Computed values

Q: What does PBEsol+DMFT give for the (100) surface of TiVAs (space group P4/nmm) (8.9 Å film)?
A: The largest local d moment surviving at long times in the paramagnet is 0.711 μB, the largest equal-time local magnetic moment of any d shell is 2.092 μB and the quasiparticle mass enhancement factor m*/m$_b$ is 1.373.

Task: estimate the PBEsol+DMFT result for Co$_5$BSi$_2$ (101) (space group I4/mcm, No. 140) (3.8 Å thick).
Answer: largest local d moment surviving at long times in the paramagnet 0.688 μB, largest equal-time local magnetic moment of any d shell 1.535 μB and quasiparticle mass enhancement factor m*/m$_b$ 2.120

Q: What does PBEsol+DMFT give for barium niobium iron oxide (Ba$_3$NbFe$_2$O$_9$) (space group P$\bar{3}$m1, No. 164)?
A: The largest local d moment surviving at long times in the paramagnet is 4.216 μB and the largest equal-time local magnetic moment of any d shell is 4.313 μB.

Task: estimate the PBEsol+DMFT result for a tungsten atom occupying a niobium lattice site in strontium niobium oxide (Sr$_3$Nb$_4$O$_{12}$) (space group Im$\bar{3}$, No. 204) (1 of 8 replaced).
Answer: largest local d moment surviving at long times in the paramagnet 0.104 μB and largest equal-time local magnetic moment of any d shell 1.442 μB

Task: estimate the PBEsol+DMFT result for the Zr-V-Mn compound ZrVMn$_4$ (space group F$\bar{4}$3m, No. 216).
Answer: largest local d moment surviving at long times in the paramagnet 1.124 μB and largest equal-time local magnetic moment of any d shell 2.361 μB

Task: estimate the PBEsol+DMFT result for a zinc atom occupying a gallium lattice site (next to 6 Ga, 1 Ni and 6 Pd) in Pd-Ni-Ga compound Pd$_3$NiGa$_4$ (space group R3, No. 146) (25% Zn-doped).
Answer: largest local d moment surviving at long times in the paramagnet 0.078 μB and largest equal-time local magnetic moment of any d shell 0.968 μB

Q: What does PBEsol+DMFT give for the Fe-Co compound Fe$_5$Co$_3$ (space group Im$\bar{3}$m, No. 229)?
A: The largest local d moment surviving at long times in the paramagnet is 2.170 μB and the largest equal-time local magnetic moment of any d shell is 2.535 μB.

Q: What does PBEsol+DMFT give for an iron atom occupying a rhodium lattice site in skutterudite RhP$_3$ (1 of 8 replaced)?
A: The largest local d moment surviving at long times in the paramagnet is 0.160 μB and the largest equal-time local magnetic moment of any d shell is 1.525 μB.

Task: estimate the PBEsol+DMFT result for a sheet of PdTeO3 (space group P21/m) (1 layer).
Answer: largest local d moment surviving at long times in the paramagnet 0.016 μB and largest equal-time local magnetic moment of any d shell 0.797 μB

Q: What does PBEsol+DMFT give for the Sc-Zr-Ir-Co compound ScZrIrCo (space group F$\bar{4}$3m, No. 216)?
A: The largest local d moment surviving at long times in the paramagnet is 0.656 μB, the largest equal-time local magnetic moment of any d shell is 1.518 μB and the quasiparticle mass enhancement factor m*/m$_b$ is 1.875.

Q: What does PBEsol+DMFT give for cadmium chromium fluoride (CdCrF$_6$) (space group R$\bar{3}$, No. 148)?
A: The largest local d moment surviving at long times in the paramagnet is 1.965 μB and the largest equal-time local magnetic moment of any d shell is 2.206 μB.

Task: estimate the PBEsol+DMFT result for the (010) surface plane of chromium nickel phosphide (CrNiP) (space group Pnma, No. 62) (5.2 Å thick) (remark: not the ground state).
Answer: largest local d moment surviving at long times in the paramagnet 3.705 μB and largest equal-time local magnetic moment of any d shell 3.898 μB

Task: estimate the PBEsol+DMFT result for ordered CoGa$_{0.8}$Al$_{0.2}$ (space group P4/mmm, No. 123).
Answer: largest local d moment surviving at long times in the paramagnet 0.209 μB, largest equal-time local magnetic moment of any d shell 1.368 μB and quasiparticle mass enhancement factor m*/m$_b$ 1.467

Q: What does PBEsol+DMFT give for a film with its surfaces parallel to the (100) planes of V-Ga compound V$_3$Ga$_2$ (thickness ≈ 10 Å)?
A: The largest local d moment surviving at long times in the paramagnet is 0.760 μB, the largest equal-time local magnetic moment of any d shell is 2.183 μB and the quasiparticle mass enhancement factor m*/m$_b$ is 1.487.

Q: What does PBEsol+DMFT give for Ca2LaRuO6 (space group R-3)?
A: The largest local d moment surviving at long times in the paramagnet is 2.430 μB and the largest equal-time local magnetic moment of any d shell is 2.733 μB.

Q: What does PBEsol+DMFT give for the (010) surface plane of lanthanum nickel oxide (LaNiO$_3$) (space group C2/c, No. 15) (8.2 Å thick)?
A: The largest local d moment surviving at long times in the paramagnet is 0.811 μB, the largest equal-time local magnetic moment of any d shell is 1.381 μB and the quasiparticle mass enhancement factor m*/m$_b$ is 4.767.

Task: estimate the PBEsol+DMFT result for β1-Ni$_3$Si.
Answer: largest local d moment surviving at long times in the paramagnet 0.073 μB and largest equal-time local magnetic moment of any d shell 1.002 μB

Task: estimate the PBEsol+DMFT result for Y substituting for Sc in ScCu2O4 (space group C2/c) (1 in 4).
Answer: largest local d moment surviving at long times in the paramagnet 0.647 μB and largest equal-time local magnetic moment of any d shell 0.896 μB

Task: estimate the PBEsol+DMFT result for a niobium atom occupying a silicon lattice site in CdI2-type SiS$_2$ (space group P$\bar{3}$m1, No. 164) (11.1% Nb-doped).
Answer: largest local d moment surviving at long times in the paramagnet 0.599 μB and largest equal-time local magnetic moment of any d shell 1.679 μB

Task: estimate the PBEsol+DMFT result for a zinc atom occupying a cobalt lattice site in Co-Ni-Cu compound CoNiCu$_2$ (space group P$\bar{6}$m2, No. 187) (12.5% Zn-doped).
Answer: largest local d moment surviving at long times in the paramagnet 1.057 μB and largest equal-time local magnetic moment of any d shell 1.656 μB

Task: estimate the PBEsol+DMFT result for TiHf$_3$C$_2$N$_2$ (space group P4/mmm, No. 123).
Answer: largest local d moment surviving at long times in the paramagnet 0.130 μB and largest equal-time local magnetic moment of any d shell 1.499 μB

Task: estimate the PBEsol+DMFT result for a neutral oxygen-site vacancy in strontium iron nickel oxide (Sr$_2$FeNiO$_6$) (space group Fm$\bar{3}$m, No. 225) (40-atom supercell).
Answer: largest local d moment surviving at long times in the paramagnet 3.285 μB and largest equal-time local magnetic moment of any d shell 3.509 μB

Q: What does PBEsol+DMFT give for the W-Mo-Ga compound WMo$_2$Ga (space group P4$_2$/mmc, No. 131)?
A: The largest local d moment surviving at long times in the paramagnet is 0.000 μB, the largest equal-time local magnetic moment of any d shell is 1.751 μB and the quasiparticle mass enhancement factor m*/m$_b$ is 1.069.

Q: What does PBEsol+DMFT give for a lithium atom occupying a sodium lattice site in juangodoyite CuNa$_2$C$_2$O$_6$ (1 of 8 replaced)?
A: The largest local d moment surviving at long times in the paramagnet is 0.839 μB and the largest equal-time local magnetic moment of any d shell is 0.929 μB.

Task: estimate the PBEsol+DMFT result for the (110) surface plane of titanium manganese antimonide (TiMn$_2$Sb) (space group Fm$\bar{3}$m, No. 225) (6.4 Å thick).
Answer: largest local d moment surviving at long times in the paramagnet 2.265 μB and largest equal-time local magnetic moment of any d shell 2.819 μB

Task: estimate the PBEsol+DMFT result for manganese tantalum fluoride (MnTa$_2$F$_{12}$) (space group P$\bar{1}$, No. 2).
Answer: largest local d moment surviving at long times in the paramagnet 4.908 μB and largest equal-time local magnetic moment of any d shell 4.917 μB

Q: What does PBEsol+DMFT give for the (110) surface plane of Sc-Fe-Pt compound Sc$_2$FePt (space group P4/mmm, No. 123) (4.5 Å thick)?
A: The largest local d moment surviving at long times in the paramagnet is 0.505 μB, the largest equal-time local magnetic moment of any d shell is 1.829 μB and the quasiparticle mass enhancement factor m*/m$_b$ is 1.286.

Task: estimate the PBEsol+DMFT result for a neutral niobium-site vacancy in NbZr$_2$CN$_2$ (space group I4/mmm, No. 139) (30-atom supercell).
Answer: largest local d moment surviving at long times in the paramagnet 0.064 μB and largest equal-time local magnetic moment of any d shell 1.631 μB

Q: What does PBEsol+DMFT give for a manganese atom occupying a hafnium lattice site in cubic Hf$_3$N$_4$ (space group I$\bar{4}$3d, No. 220) (8.33% Mn-doped)?
A: The largest local d moment surviving at long times in the paramagnet is 3.406 μB and the largest equal-time local magnetic moment of any d shell is 3.613 μB.

Q: What does PBEsol+DMFT give for monoclinic WCoSr<sub>2</sub>O<sub>6</sub> (space group P2<sub>1</sub>/c)?
A: The largest local d moment surviving at long times in the paramagnet is 2.836 μB and the largest equal-time local magnetic moment of any d shell is 2.873 μB.

Q: What does PBEsol+DMFT give for the (100) surface plane of sodium iron phosphide (NaFeP) (space group P4/nmm, No. 129) (11.3 Å thick)?
A: The largest local d moment surviving at long times in the paramagnet is 2.037 μB and the largest equal-time local magnetic moment of any d shell is 2.395 μB.

Task: estimate the PBEsol+DMFT result for D019 Fe3Ge (space group P63/mmc).
Answer: largest local d moment surviving at long times in the paramagnet 1.582 μB and largest equal-time local magnetic moment of any d shell 2.242 μB